Calculated properties

Hf4SiB7 (P-6m2, hexagonal), spin-orbit: if heavy | Ziman's formula (on r2SCAN's electron-phonon coupling, with PBEsol's spin-orbit correction) | relative temperature coefficient of the electron-phonon resistivity, d(ln ρ)/dT, at room temperature: 0.471 % per K
cubic ReO3 (Pm-3m) | Ziman's formula (on r2SCAN's electron-phonon coupling, with PBEsol's spin-orbit correction) | relative temperature coefficient of the electron-phonon resistivity, d(ln ρ)/dT, at room temperature: 0.551 % per K